DFT results

VCrW6 in Pmmm (1 + 1 superlattice) was studied in SevenNet-0 (machine-learned potential), where its bulk modulus equals 291 GPa.